compound	space group	case	theory	remark	mean electron mass [m_e]	observed
RaBe$_{2}$P$_{2}$	I4/mmm	-	PBEsol	doubtful: the gap is so narrow that the bands may be inverted	0.35	-
Na$_{2}$MgSnSe$_{4}$	I-4	-	HSE06	-	0.28	-
In3GaSe4	Cm	sheet, 1 layer	rVV10	-	0.16	-
Mg$_{3}$BN$_{3}$	P6$_{3}$/m	-	r2SCAN	-	0.33	-
Zr$_{3}$Pt$_{2}$NiGe$_{3}$	Imm2	-	r²SCAN+rVV10	-	0.94	-
BeCdHg$_{2}$Te$_{4}$	I-4	-	PBEsol	-	0.04	-
Ra4Mg4SbP3H4	P3m1	-	SOGGA	-	0.36	-
ordered Al$_{0.5}$Ga$_{0.5}$SF	Pm	-	rVV10	-	0.30	-
SrInBF$_{6}$	P1	atomically thin sheet, number of layers: 2	HSE06	-	0.64	-
Ca$_{2}$In$_{2}$S$_{5}$	P-3m1	atomically thin sheet, number of layers: 2	LDA	-	0.17	-
CuSO4	P21/m	sheet, 2 layers	rVV10	not the ground state; doubtful	5.08	-
ordered WSSe$_{0.5}$Te$_{0.5}$	Cm	atomically thin sheet, layer number N = 1	r2SCAN	-	0.42	-
Cu2HfSe3	C2/m	-	PBEsol	-	0.88	-
4H-ZnS	-	-	BLYP	-	0.18	ZnS (phase not stated): electron mass 0.28 m_e (300 K)
ordered AlP$_{0.4}$As$_{0.2}$Sb$_{0.4}$	R3m	-	PBEsol	doubtful: the gap is so narrow that the bands may be inverted	0.34	-
CaMgSe2	Amm2	-	MS1	-	0.28	-
AcBr$_{2}$I	Cmcm	-	TASK	-	0.70	-
LiSrBi	P4/nmm	-	MVS	doubtful	0.53	-
Sr4Li4CuAg3O8	Pm	-	r2SCAN	-	0.89	-
KRb3CdP2	No. 160	-	PBEsol	-	0.26	-
CaAgAuGeS$_{4}$	C2	-	PBEsol	-	0.30	-
ordered Sn$_{1.5}$SiGe$_{0.5}$N$_{4}$	Cm	-	GLLB-SC	-	0.25	-
Ba4SrPbCa2Se6S2	P1	-	r2SCAN	-	0.46	-
CsZnI$_{3}$	C2/m	-	r2SCAN	-	0.41	-
Ir$_{2}$BiAsS$_{2}$	P2$_{1}$	-	MGGAC	-	0.96	-
ordered K$_{1.25}$Li$_{0.75}$O	P-43m	-	PBEsol	-	0.44	-
α-ZrNCl	Pmmn	-	r²SCAN+rVV10	doubtful	0.54	-
Ba$_{2}$SrMgSi$_{2}$	Pmc2$_{1}$	-	r2SCAN	-	0.30	-
HfSeHBr	R3m	-	HSE06+D3(BJ)	-	0.60	-
Hf$_{2}$Pt$_{2}$GaBi	I-42d	-	MS1	-	0.70	-
In$_{6}$Al$_{2}$PtO$_{8}$	Fm-3m	-	PBEsol	-	0.16	-
ordered In$_{0.5}$Ga$_{0.5}$S$_{0.5}$Te$_{0.5}$	R3m	atomically thin sheet, layer number N = 1	r²SCAN+D3(BJ)	-	0.20	-